Calculated properties

Formula  System  Method  Remark  Result
reaction NiCp(NO)* → Ni(Cp)* + NO* on Ni/Si-terminated NiSi(010) (axes b < a < c)  -  RPBE//rev-vdW-DF2  -  activation barrier from the adsorbed reactant 0.30 eV; energy of the transition state relative to the gas-phase reactant -1.03 eV
reaction cyclo[C(CH(CH3)2)CHCH2C(CH3)CHCH]* → cymene* + H* on Ru(10-11)  cymene: p-cymene  RPBE//rev-vdW-DF2  the saddle is mainly another motion than the bond's breaking  activation barrier from the adsorbed reactant 0.33 eV
the reaction Ni(CH3N(CH3)CH2CHN(CH3)CH3)* → Ni* + CH3N(CH3)CH2CHN(CH3)CH3* on Si-terminated NiSi2(111)  -  rev-vdW-DF2  this method missed its lab check; an earlier saddle may be higher  activation barrier from the adsorbed reactant 0.90 eV
decomposition of adsorbed Rh(CH$_2$CHCH$_2$)$_3$ to adsorbed Rh(CH$_2$CHCH$_2$)$_2$ and adsorbed CH$_2$CHCH$_2$ on Rh(111) with 5.1 preadsorbed O atoms per nm²  surface cell area 1.57 nm²  RPBE//rev-vdW-DF2  only an estimate, as no saddle converged; the reactant is unbound in this method, so this means little  activation barrier from the adsorbed reactant 0.71 eV
CH$_3$C(CH$_2$)O(a) → CH$_3$C(CH)O(a) + H(a) on the Cu(111) facet  -  rev-vdW-DF2  this method missed its lab check  activation barrier from the adsorbed reactant 1.10 eV
the reaction AlH2(acac)* → AlH(acac)* + H* on Ir(111)  acac: acetylacetonate  RPBE//rev-vdW-DF2  a bond is so stretched that an adsorbate may be little more than its pieces  activation barrier from the adsorbed reactant 0.11 eV
*SiHN(CH$_3$)$_2$ → *N(CH$_3$)$_2$ + *SiH on the Si-terminated (111) facet of CoSi$_2$  -  RPBE//rev-vdW-DF2  -  activation barrier from the adsorbed reactant 0.24 eV
bond scission of adsorbed SiCl$_3$N(CH$_3$)$_2$ that gives N(CH$_3$)$_2$* and SiCl$_3$* on Si-terminated MoSi$_2$(112) with the tetragonal crystal structure  -  r2SCAN+rVV10//rev-vdW-DF2  the same calculation in rev-vdW-DF2 missed its lab check; a lower path, on which other bonds change too, may exist; only an estimate, as no saddle converged  activation barrier from the adsorbed reactant 1.19 eV; energy of the transition state relative to the gas-phase reactant 0.15 eV
*Nb(CH$_3$O)$_5$ → *Nb(CH$_3$O)$_4$ + *CH$_3$O on the Si-terminated (10$\bar{1}$2) facet of NbSi$_2$  -  RPBE//rev-vdW-DF2  the saddle has no imaginary mode on a rigid slab; the top lies below the separated reactants or products  activation barrier from the adsorbed reactant -0.05 eV; energy of the transition state relative to the gas-phase reactant -0.13 eV
the reaction AlCl3* → AlCl2* + Cl* on Al-terminated θ-CuAl2(001)  -  optB88-vdW//rev-vdW-DF2  the same calculation in rev-vdW-DF2 missed its lab check  activation barrier from the adsorbed reactant 0.28 eV; energy of the transition state relative to the gas-phase reactant -1.64 eV
the reaction Ti(N(CH3)2)2(Cp)* → Ti(N(CH3)2)2* + (Cp)* on Si-terminated C54-TiSi2(111)  -  optB88-vdW//rev-vdW-DF2  the same calculation in rev-vdW-DF2 missed its lab check; the barrier may be too low, as DFT didn't follow the whole path; DFT didn't follow the whole path  activation barrier from the adsorbed reactant 1.27 eV
the reaction CH3C(C)CH2* → CH3C(C)CH* + H* on Al-terminated γ-TiAl(110)  -  optB88-vdW//rev-vdW-DF2  the same calculation in rev-vdW-DF2 missed its lab check  activation barrier from the adsorbed reactant 0.70 eV
CH$_2$NH$_2$(ads) → CHNH$_2$(ads) + H(ads) on CoSi(100) with mixed Co/Si termination  -  r2SCAN+rVV10//rev-vdW-DF2  the same calculation in rev-vdW-DF2 missed its lab check; the barrier may be too low, as DFT didn't follow the whole path; the slab's lower magnetic state isn't used  activation barrier from the adsorbed reactant 1.06 eV
the reaction AlH3I* → AlH2I* + H* on Al/Sc-terminated Al3Sc(111)  -  rev-vdW-DF2  this method missed its lab check; a pose with a barely broken bond is lower; the saddle has no imaginary mode on a rigid slab  activation barrier from the adsorbed reactant 0.01 eV
*CH$_3$OH → *CH$_3$ + *OH on the Si-terminated (10$\bar{1}$2) facet of TaSi$_2$  -  RPBE//rev-vdW-DF2  a structure isn't fully relaxed; a lower path, on which other bonds change too, may exist  activation barrier from the adsorbed reactant 1.11 eV; energy of the transition state relative to the gas-phase reactant 1.07 eV
surface reaction AlF(ads) → Al(ads) + F(ads) on Al/Ni-terminated NiAl(110)  -  r2SCAN+rVV10//rev-vdW-DF2  the same calculation in rev-vdW-DF2 missed its lab check  activation barrier from the adsorbed reactant 1.63 eV; energy of the transition state relative to the gas-phase reactant -1.09 eV